Task: estimate the PBE result for tetragonal AlIrTi₂ (P4/mmm) (remark: doubtful: it includes the strain energy of another functional's geometry).
Answer: formation energy per atom -0.56 eV per atom

Experiment gives Pt2Si (I4/mmm) a formation enthalpy of -213.4 kJ/mol.
Task: estimate the PBE result for tetragonal Pt₂Si (I4/mmm) (remark: doubtful: it includes the strain energy of another functional's geometry).
Answer: formation energy per atom -0.68 eV per atom

Task: estimate the PBEsol result for cubic Ag₂GeZn (F4̄3m).
Answer: formation energy per atom 0.15 eV per atom

Task: estimate the PBEsol result for trigonal BaGe₂ (P3̄m1).
Answer: formation energy per atom -0.58 eV per atom

Task: estimate the PBE result for tetragonal Ru₂Ti (I4/mcm) (remark: doubtful: it includes the strain energy of another functional's geometry).
Answer: formation energy per atom 0.10 eV per atom

Q: What does rSCAN give for hexagonal Cd₂SSe (P6̄m2) (remark: doubtful: it includes the strain energy of another functional's geometry)?
A: The formation energy per atom is -0.63 eV per atom.

Q: What does PET-OMAD-S (machine-learned potential) give for LiTlSe2 (I-42d)?
A: The formation energy per atom is -0.59 eV per atom.

Q: What does LDA give for Li5Zr2 (R-3m)?
A: The formation energy per atom is 0.38 eV per atom.

Experiment gives S2Ti (A (low-temperature solid), P-3m1) a formation enthalpy of -407.1 kJ/mol (298 K).
Task: estimate the SevenNet-0 (machine-learned potential) result for tetragonal S₂Ti (I4₁/amd).
Answer: formation energy per atom -1.18 eV per atom

Task: estimate the PBEsol result for Ta2Re3 (R-3m).
Answer: formation energy per atom -0.17 eV per atom

Q: What does LDA give for hexagonal C₂MoZr (P6̄m2) (remark: doubtful: it includes the strain energy of another functional's geometry)?
A: The formation energy per atom is -0.50 eV per atom.

Q: What does PBE give for cubic AlInLa₆N₂ (Fm3̄m)?
A: The formation energy per atom is -0.82 eV per atom.

Task: estimate the rSCAN result for tetragonal HfSiW (I4mm).
Answer: formation energy per atom -0.23 eV per atom

Q: What does PBEsol give for cubic LiNa₃O₂ (Pn3̄m)?
A: The formation energy per atom is -1.31 eV per atom.

Experimentally, MgSiO3 (enstatite (orthorhombic), Pbca) has a formation enthalpy of -1545.6 kJ/mol (298.15 K).
Q: What does PBEsol give for MgSiO3 (R-3c)?
A: The formation energy per atom is -2.63 eV per atom.

Q: What does PET-OMat-S (machine-learned potential) give for K4BeSb2 (R-3m)?
A: The formation energy per atom is -0.36 eV per atom.